Simulation summary

With BEEF-vdW, we obtain for a thin film exposing the (0001) face of Mg-Pd-Zn compound Mg₄PdZn₂ (ca. 7 Å thick, in the ordered crystal's own setting, outermost Mg sites occupied by Li) a work function Φ of 3.31 eV.

Calculations on a (001) slab of Ta-Rh compound TaRh₂ in Pnma (film 12.3 angstroms in thickness) with r²SCAN+SOC yield a work function Φ of 4.24 eV.

Calculations on a (110) slab of Ir-Pt-Ni-Al compound IrPtNi₃Al₅ in P4mm (film 6.2 angstroms in thickness) with HSE06 (remark: doubtful: the k-mesh, or the interpolation on it, may be too coarse) yield a work function Φ of 4.93 eV.

With r²SCAN+D3(BJ), we obtain for a (110) slab of Pd-Ag-Zn compound PdAgZn₂ in Fm-3m (film 10.8 angstroms in thickness) a work function Φ of 4.60 eV.